{"compound": "porous organosilicate glass (SiCOH) with a CH3:Si ratio of 2:3 (Si27C18O45H54 model)", "system": "one H2 molecule, lowest-energy solute site in one amorphous cell, centred 3.04 Å from the nearest atom of the solute-free host, minimum solute–host separation r(H–O) = 2.78 Å", "method": "rev-vdW-DF2 on r2SCAN+rVV10 geometries", "remark": "not checked against measurements; the glass is a bond-switching model", "E_sol (vs. free gas, < 0 if bound) [eV]": -0.11}
{"compound": "intermetallic NiAl", "space_group": "Pm-3m", "system": "chlorine trapped by the aluminum vacancy, Cl neighboring 8 Ni and 5 Al, vacancy creation included, reference states: Cl2(g) for added Cl, elemental aluminum for removed Al", "method": "r2SCAN", "remark": "not checked against measurements", "solution energy without ZPE correction [eV]": 4.10, "E_sol (with ZPE) [eV]": 4.11}
{"compound": "Al", "space_group": "Fm-3m", "system": "oxygen interstitial, most stable position, O coordination: 4 Al, O source: O2(g)", "method": "RPBE on rescaled r2SCAN geometries", "remark": "the same calculation in r2SCAN missed its lab check on heats of solution", "solution energy without ZPE correction [eV]": -2.94, "ZPE-corrected solution energy (ZPE from r2SCAN) [eV]": -2.90}
{"compound": "a-Ta2O5", "system": "one H2O molecule, lowest-energy solute site in one amorphous cell, centred 2.45 Å from the nearest atom of the solute-free host, minimum solute–host separation r(H–O) = 1.88 Å", "method": "PBE0-D3(BJ) on r2SCAN+rVV10 geometries", "remark": "not checked against measurements; a learned potential made the glass; for the intact gas, which may also react with the glass", "E_sol (vs. free gas, < 0 if bound) [eV]": -0.83}
{"compound": "amorphous HfO2", "system": "one H2 molecule, at one cell's lowest site, centred 2.14 Å from the nearest atom of the undisturbed glass, closest contact H to O 2.08 Å", "method": "rev-vdW-DF2 on r2SCAN+rVV10 geometries", "remark": "not checked against measurements; a learned potential made the glass; bonds of the glass change; for the intact gas, which may also react with the glass", "E_sol (vs. free gas, < 0 if bound) [eV]": 0.32}
{"compound": "titanium silicide (TiSi)", "space_group": "Pnma", "system": "boron trapped by the silicon vacancy, B neighbouring 2 Si and 7 Ti, vacancy creation included, B dissolved from rhombohedral α-B, Si removed to its elemental phase", "method": "r2SCAN+rVV10 on rescaled r2SCAN geometries", "remark": "not checked against measurements", "solution energy without ZPE correction [eV]": 0.54}
{"compound": "normal-density amorphous SiO2 generated by bond switching", "system": "one Kr atom, lowest-energy solute site in one amorphous cell, centred 3.6 Å from the nearest atom of the solute-free host, minimum solute–host separation r(Kr–O) = 3.61 Å", "method": "r2SCAN+rVV10", "remark": "not checked against measurements; the glass is a bond-switching model", "E_sol (vs. free gas, < 0 if bound) [eV]": -0.30, "vibrational zero-point contribution to the solution energy E_sol [eV]": 0.00}
{"compound": "TiC", "space_group": "Fm-3m", "system": "Si on C's site", "method": "r2SCAN", "remark": "not checked against measurements", "solution energy of Si relative to bulk Si and diamond [eV]": 3.59}
{"compound": "Co", "space_group": "Fm-3m", "system": "N bound to a monovacancy, FM state, N 5-fold coordinated to Co, vacancy formation energy included, N chemical potential from N2(g)", "method": "PBEsol on rescaled RPBE geometries", "remark": "not checked against measurements", "solution energy without ZPE correction [eV]": 1.30, "E_sol incl. RPBE ZPE [eV]": 1.33}
{"compound": "an extra Cu atom in hydrogenated amorphous silicon carbonitride (SiCN:H) with 39% H", "system": "charge -1, Fermi level at mid-gap, mean over cells' lowest sites", "method": "DD-PBE0 on r2SCAN geometries", "remark": "not checked against measurements; the glass is a bond-switching model", "solution energy relative to a free copper atom [eV]": -1.15}
{"compound": "Au interstitial in a-TiSi", "system": "geometry-optimized from the largest cavities, site average", "method": "PBEsol on r2SCAN geometries", "remark": "not checked against measurements; a learned potential made the glass", "solution energy relative to bulk Au [eV]": 0.42}
{"compound": "rhodium silicide (RhSi)", "space_group": "Pnma", "system": "boron trapped by the rhodium vacancy, B coordinated by 3 Si and 2 Rh, vacancy formation energy included, B referenced to α-rhombohedral boron and removed Rh to elemental Rh", "method": "RPBE on rescaled r2SCAN geometries", "remark": "not checked against measurements", "solution energy without ZPE correction [eV]": 3.55}
{"compound": "Mo", "space_group": "Im-3m", "system": "interstitial B, most stable site, B next to 6 Mo, B taken from α-rhombohedral B", "method": "r2SCAN+rVV10 on rescaled r2SCAN geometries", "remark": "the same calculation in r2SCAN missed its lab check on heats of solution", "solution energy without ZPE correction [eV]": 1.76}
{"compound": "OH-containing amorphous SiO2 (OH/Si molar ratio 1/6, cell composition Si36O75H6)", "system": "one Ar atom, lowest-energy solute site in one amorphous cell, centred 3.38 Å from the nearest atom of the solute-free host, minimum solute–host separation r(Ar–O) = 3.40 Å", "method": "rev-vdW-DF2 on r2SCAN+rVV10 geometries", "remark": "not checked against measurements; the glass is a bond-switching model", "E_sol (vs. free gas, < 0 if bound) [eV]": -0.28}
{"compound": "Ti2CN", "space_group": "I4_1/amd", "system": "silver on the titanium site, ordered alloy", "method": "optB86b-vdW on r2SCAN geometries", "remark": "not checked against measurements", "solution energy of Ag relative to bulk Ag and bulk Ti [eV]": 7.30}
{"compound": "intermetallic RuTi", "space_group": "Pm-3m", "system": "aluminum on the ruthenium site", "method": "optB86b-vdW on r2SCAN geometries", "remark": "not checked against measurements", "solution energy of Al relative to bulk Al and bulk Ru [eV]": 0.98}